According to GGA-PBEsol, the (110) surface of Ti5Zn4Al [P4/mmm] (7.9 Å film) has a workfunction of 3.98 eV. According to LDA, the D019 WIr3 (10-11) surface (9.7 Å thin film) has a workfunction of 4.93 eV. According to GGA-PBEsol, Nb substituting for Ta (next to 2 Ag, 7 Al, 3 Cu and 4 Ta) in Ta2AgCuAl2 [Pm] (1 in 12) has a substitution energy of -0.17 eV. According to r²SCAN, LiTl2TiCl6 [P-3m1] has a net spin moment of 0.10 Bohr magnetons per atom. According to MS-PBEl, orthorhombic Mg2ZnSi [No. 38] (remark: doubtful: it includes the strain energy of another functional's geometry) has a formation enthalpy of -0.03 eV per atom. At the r²SCAN level, Au_Pb (site 1 of 2) in rhombohedral Pb2ZrNbO6 [No. 160] (substituted fraction x = 1/8) shows a mean density of states in a window of roughly ±0.4 eV centred on EF of 0.273 states/eV per atom. At the GGA-PBEsol level, the trigonal Mg2SeTe (11-20) surface [No. 156] (11.0 Å thin film) shows a conduction band minimum below the vacuum level of 3.47 eV. At the HSE06+D3(BJ) level, Cu_Cd in rhombohedral MgCdI4 [No. 166] (substituted fraction x = 1/4) shows a calculated largest Eg near the Fermi energy of 1.641 eV, a calculated highest occupied to lowest unoccupied eigenvalue gap of 1.224 eV, a net spin magnetic moment per cell of 1 Bohr magnetons and a maximum site-projected spin moment of 0.415 Bohr magnetons. At the r²SCAN level, the trigonal Pt4Cu3Al3 (11-20) surface [No. 156] (8.3 Å thin film) shows a workfunction of 4.66 eV. According to rVV10, a two-dimensional structure of monoclinic PdSnSe3 [No. 11] (1L) has a workfunction of 5.28 eV. At the HSEsol level, the (0001) surface of MoZn3 [P63/mmc] (15.5 Å film) (remark: doubtful: it includes the strain energy of another functional's geometry) shows a surface energy σ of 2.13 J/m2. At the HSE level, Li substituting for Zn in Ag2ZnI4 [Pmn21] (1 in 4) (remark: doubtful: it includes the strain energy of another functional's geometry) shows a substitution energy of 0.51 eV.